amorphous SiO2 surface bearing 4.1 OH groups per nm², (cyclopentadienyl)tris(dimethylamido)hafnium adsorbed on a full inhibitor layer of (dimethylamino)dimethyl(octyl)silane (bound by SiMe2(nOct)(NMe2) + H* → SiC10H23* + C2H7N; 2.8 per nm²), less one molecule per cell,, 1.45 nm² cell | ωB97M-V//r2SCAN+rVV10 (remark: not checked against measurements; a better pose may have been missed; one patch of a glass that a learned potential made; the reference layer relaxed to a lower form; the slab has a lower form) | ΔE_ads for the molecularly adsorbed state (negative = stable): -0.99 eV
hydroxylated m-HfO2(-111) (2.3 terminal OH/nm², 2.3 bridging OH/nm²), reaction O-H* + MoO2Cl2 → O-MoO2Cl* + HCl at a full inhibitor layer of (dimethylamino)trimethylsilane (bound by SiMe3(NMe2) + H* → SiC3H9* + C2H7N; 3.1 per nm²), 1.31 nm² cell | HSE06-D3(BJ)//r2SCAN+rVV10 (remark: not checked against measurements) | overall energy change of reaction from isolated reactants to isolated products: 1.32 eV
clean (100) surface of TiN, tricarbonyl(cycloheptatriene)molybdenum adsorbed on a full inhibitor layer of ethanol (bound by EtOH → C2H5O* + ½ H2; 6.7 per nm²), less one molecule per cell,, 1.78 nm² cell, gas at 10 Pa | transition-state theory on r2SCAN+rVV10 (remark: not checked against measurements; with estimated vibrations) | base-10 logarithm of the equilibrium fractional coverage of the intact adsorbate at 250 °C, without reactions: -8.4
clean Mo(110) surface, reaction MoCl5 → MoCl4* + Cl* at a full inhibitor layer of FC6H4NH2 (bound by FC6H4NH2 → C6H5NF* + ½ H2; 2.6 per nm²), 1.54 nm² cell, gas at 10 Pa | transition-state theory on r2SCAN+rVV10 (remark: not checked against measurements; from a constrained structure, not a true saddle; the inhibitors move aside, over an unknown barrier; with estimated vibrations) | log10 of the reaction probability at 400 °C: 0.0
clean Ru(0001) surface, reaction Hf(NMe2)4 → C8H23HfN4* + H* (by C-H scission; Hf(NMe2)4 = tetrakis(dimethylamido)hafnium) at a full inhibitor layer of phenol (bound by phenol → C6H5O* + ½ H2; 2.5 per nm²), 1.57 nm² cell | r2SCAN+rVV10 | r‡(C–H) for the reacting atoms: 1.51 angstrom | r‡(H–Ru) for the reacting atoms: 1.90 angstrom | r‡(C–Ru) for the reacting atoms: 3.38 angstrom
clean Cu(111) surface, reaction C2H2N3* + H2 → triazole + H* at a full inhibitor layer of 1,2,4-triazole (bound by triazole → C2H2N3* + ½ H2; 5.4 per nm²), 1.48 nm² cell | r2SCAN+rVV10 (remark: this method missed its lab check on layers' densities and losses; a higher saddle may lie on the way; a lower path may exist; an unconfirmed saddle) | ETS − E(separated reactants): 0.90 eV | largest barrier from a minimum on the path itself: 0.79 eV
(2×1)-O/W(110) with 1/2 ML of O at 3-fold sites, bis(ethylcyclopentadienyl)ruthenium adsorbed, 1.13 nm² cell | optB88-vdW//r2SCAN+rVV10 (remark: not checked against measurements) | ΔE_ads for the molecularly adsorbed state (negative = stable): -1.07 eV